{"formula": "amorphous InZnO_x (In/Zn = 1/2)", "case": "O vacancy holding two H (charge +2)", "xc": "DFT-r2SCAN", "remark": "not checked against measurements; a learned potential made the glass; with the core hole its sign may differ", "site-to-site 1σ variation in the initial-state O 1s CLS for 7 sites, each an average over O within 4 Å of the defect other than hydroxyl O, relative to the same atoms without the defect [eV]": 0.03}